{"formula": "LuF3 (11-20) surface", "sg": "P-3m1", "case": "7.7-Å-thick slab", "xc": "HSE06@PBE", "CBM depth below vacuum [eV]": 1.6}
{"formula": "3R-MoSe2", "sg": "R3m", "case": "sheet, 3-layer slab", "xc": "HSE06@PBE", "remark": "doubtful", "CBM depth below vacuum [eV]": 3.6}
{"formula": "Zn2SeTe", "sg": "P3m1", "case": "(11-20) surface, 8.3 Å film", "xc": "PW91", "CBM depth below vacuum [eV]": 3.5}
{"formula": "BN", "sg": "P-6m2", "case": "sheet, 3 layers", "measured": "BN (cubic, F-43m): electron affinity = -0.3 eV", "xc": "HSE", "CBM depth below vacuum [eV]": 0.8}
{"formula": "ZrSiO4", "sg": "I41/amd", "case": "(110) surface, 4.7 Å film", "xc": "RPBE", "CBM depth below vacuum [eV]": 3.7}
{"formula": "Al5GaSb6", "sg": "Cm", "case": "(010) surface, 19.8 Å film", "xc": "r²SCAN", "CBM depth below vacuum [eV]": 4.1}
{"formula": "BiSbTe3", "sg": "P2/m", "case": "sheet, 2 layers", "xc": "PBE+D3(BJ)", "CBM depth below vacuum [eV]": 4.4}
{"formula": "antifluorite Rb2S (111) surface", "case": "13.6-Å-thick slab", "xc": "PBE+D4", "CBM depth below vacuum [eV]": 1.0}
{"formula": "Te2Se (100) surface", "sg": "C2", "case": "7.2-Å-thick slab", "xc": "r²SCAN", "CBM depth below vacuum [eV]": 4.0}
{"formula": "MgCoO2 (100) surface", "sg": "Pmn21", "case": "4.9-Å-thick slab", "xc": "GGA-PBE", "remark": "not the ground state", "CBM depth below vacuum [eV]": 3.6}
{"formula": "Cs2Ga2Br3Cl3", "sg": "Fmm2", "case": "(110) surface, 7.5 Å film", "xc": "HSE", "CBM depth below vacuum [eV]": 2.5}
{"formula": "rutile HfO2 (001) surface", "sg": "P42/mnm", "case": "4.8-Å-thick slab", "measured": "HfO2 (phase not stated): electron affinity = 2.5 eV", "xc": "GGA-PBEsol", "CBM depth below vacuum [eV]": 2.2}
{"formula": "In4TeSeS2", "sg": "Cm", "case": "sheet, 2 layers", "xc": "HSE06@PBE", "remark": "doubtful", "CBM depth below vacuum [eV]": 4.0}
{"formula": "ilmenite-type LiNbO3 (0001) surface", "case": "13.9-Å-thick slab", "measured": "LiNbO3 (R3c): electron affinity = 1.5 eV", "xc": "DFT-LDA", "CBM depth below vacuum [eV]": 3.0}
{"formula": "orthorhombic MgSiN2 (010) surface", "sg": "Pna21", "case": "16.2-Å-thick slab", "xc": "vdW-DF2", "CBM depth below vacuum [eV]": 2.6}
{"formula": "BiSbSeTe2", "case": "sheet", "xc": "r²SCAN", "remark": "doubtful", "CBM depth below vacuum [eV]": 4.3}
{"formula": "GeSiO4 (010) surface", "sg": "Cmmm", "case": "15.3-Å-thick slab", "xc": "HSE03", "CBM depth below vacuum [eV]": 4.9}
{"formula": "SnSe2", "case": "neutral point defect Se_Sn in a sheet, supercell of 36 atoms", "xc": "PBE+D3(BJ)", "CBM depth below vacuum [eV]": 5.3}
{"formula": "LiBaBi (10-10) surface", "sg": "P-62m", "case": "14.5-Å-thick slab", "xc": "revTPSS", "CBM depth below vacuum [eV]": 2.0}
{"formula": "TiSi3C4 (11-20) surface", "sg": "P3m1", "case": "7.8-Å-thick slab", "xc": "HSE", "CBM depth below vacuum [eV]": 3.6}
{"formula": "Li3AlGa2S3Se3 (010) surface", "sg": "Cm", "case": "5.5-Å-thick slab", "xc": "HSE06@PBE", "CBM depth below vacuum [eV]": 3.1}
{"formula": "ZnGaPS (11-20) surface", "sg": "R3m", "case": "3.8-Å-thick slab", "xc": "GGA-PBEsol", "CBM depth below vacuum [eV]": 3.4}
{"formula": "ZrPtS2Se2", "sg": "Pm", "case": "sheet, 1 layer thick", "xc": "r²SCAN+D3(BJ)", "remark": "doubtful", "CBM depth below vacuum [eV]": 5.0}
{"formula": "h-MgO", "sg": "P63/mmc", "case": "(10-10) surface, 9.1 Å film", "measured": "MgO (Fm-3m): electron affinity = 0.85 eV", "xc": "DFT-LDA", "CBM depth below vacuum [eV]": 2.5}